Computed values

Within r²SCAN, SrMgSn (space group Pnma, No. 62) is found to have an energy released on O2 uptake of 11.07 eV per molecule and an O2 mass uptake (step 1) of 6.9 %.
Within r2SCAN+rVV10, Tl2HgGeS4 (space group I-42m, No. 121) is found to have an energy released on O2 uptake of 4.21 eV per molecule and an O2 mass uptake (step 1) of 11.8 %.
Within r²SCAN, MoP4 (space group C2/c, No. 15) is found to have an energy released on O2 uptake of 5.97 eV per molecule and an O2 mass uptake (step 1) of 65.5 %.
kesterite Cu2ZnSnS4 was studied in r²SCAN (remark: the crystal is unstable), where its energy released on O2 uptake equals 5.23 eV per molecule.
PtAsP (space group P2_13, No. 198) was studied in r²SCAN (remark: the crystal is unstable), where its energy released on O2 uptake equals 5.10 eV per molecule.
Within r²SCAN, kesterite Cu2ZnGeS4 (space group I-4) is found to have an energy released on O2 uptake of 4.84 eV per molecule and an O2 mass uptake (step 1) of 1.6 %.
BaCaTc2O6 (space group Pmc21) (species: O2) was studied in r²SCAN, where its energy released on O2 uptake equals 2.89 eV per molecule and its O2 mass uptake (step 1) equals 3.4 %.
Within r2SCAN+rVV10, ZnGe5As2 (space group P2) (remark: the crystal is unstable) is found to have an energy released on O2 uptake of 5.74 eV per molecule.
CsSbS2 (space group P2_1/c, No. 14) was studied in r2SCAN+rVV10, where its energy released on O2 uptake equals 4.71 eV per molecule and its O2 mass uptake (step 1) equals 5.0 %.
TlAuUNTe (space group P4/nmm, No. 129) (species: O2) was studied in r²SCAN, where its energy released on O2 uptake equals 7.85 eV per molecule and its O2 mass uptake (step 1) equals 2.0 %.
CuAu3S2 (space group C2/m, No. 12) was studied in r²SCAN (remark: the crystal is unstable), where its energy released on O2 uptake equals 3.67 eV per molecule.
Within r²SCAN, RbBS3 (space group P2_1/c, No. 14) is found to have an energy released on O2 uptake of 6.42 eV per molecule and an O2 mass uptake (step 1) of 3.8 %.
Na4Sr2SnAs4 (space group P6_3cm, No. 185) was studied in r2SCAN+rVV10 (remark: the crystal is unstable), where its energy released on O2 uptake equals 8.04 eV per molecule.
N3I (space group P2_1/m, No. 11) was studied in r²SCAN (remark: the crystal is unstable), where its energy released on O2 uptake equals 3.08 eV per molecule.
LiCuIn2Se4 (space group I-4, No. 82) was studied in r²SCAN (remark: the crystal is unstable), where its energy released on O2 uptake equals 3.89 eV per molecule.
NaMgBi (space group Pnma, No. 62) was studied in r²SCAN, where its energy released on O2 uptake equals 10.23 eV per molecule and its O2 mass uptake (step 1) equals 6.2 %.
Within r²SCAN, SrReN3 (space group R3m, No. 160) (remark: the crystal is unstable) is found to have an energy released on O2 uptake of 7.20 eV per molecule.
SeS2 (space group C2) was studied in r2SCAN+rVV10 (remark: the crystal is unstable), where its energy released on O2 uptake equals 3.25 eV per molecule.
Within r²SCAN, NdP5 (space group P21/m) is found to have an energy released on O2 uptake of 7.82 eV per molecule and an O2 mass uptake (step 1) of 21.4 %.
Within r2SCAN+rVV10, As2PoTe2 (space group C2/m, No. 12) (remark: the crystal is unstable) is found to have an energy released on O2 uptake of 4.41 eV per molecule.
Within r²SCAN, RbDyZnTe3 (space group Cmcm) is found to have an energy released on O2 uptake of 7.57 eV per molecule and an O2 mass uptake (step 1) of 2.3 %.
Tl3SbS4 (space group I-43m, No. 217) was studied in r2SCAN+rVV10 (remark: the crystal is unstable), where its energy released on O2 uptake equals 4.32 eV per molecule.
Within r²SCAN, GdPtSb (space group P6_3mc, No. 186) is found to have an energy released on O2 uptake of 8.50 eV per molecule and an O2 mass uptake (step 1) of 4.2 %.
PbCdSe2 (space group R-3m, No. 166) was studied in r2SCAN+rVV10 (remark: the crystal is unstable), where its energy released on O2 uptake equals 3.08 eV per molecule.